First-principles data

compound	symmetry	case	method	remark	surface energy γ [J/m²]
(100)-oriented GaZnNb surface	#129	9.2 Å thick film	optB88-vdW	doubtful: it includes the strain energy of another functional's geometry	2.08
(100)-oriented NaRbO surface	#129	6.1 Å thick film	PBEsol	-	0.40
(11-20)-oriented MnSe surface	#194	9.4 Å thick film	LDA	not the ground state; doubtful: it includes the strain energy of another functional's geometry	0.88
La3FeAu	C2/m	(010) surface, 5.7 Å film	r²SCAN+rVV10	doubtful: it includes the strain energy of another functional's geometry	1.03
(10-10)-oriented AlHf2B6 surface	#191	18.5 Å thick film	mBEEF	doubtful: it includes the strain energy of another functional's geometry	3.36
(10-10)-oriented AlPtCa surface	#189	11.8 Å thick film	PET-OMat-S (machine-learned potential)	-	0.89
(100)-oriented Sc4AsTe3 surface	#139	14.2 Å thick film	LDA	doubtful: it includes the strain energy of another functional's geometry	0.59
(110)-oriented Al5Co4Fe surface	#123	8.0 Å thick film	LDA	doubtful: it includes the strain energy of another functional's geometry	2.71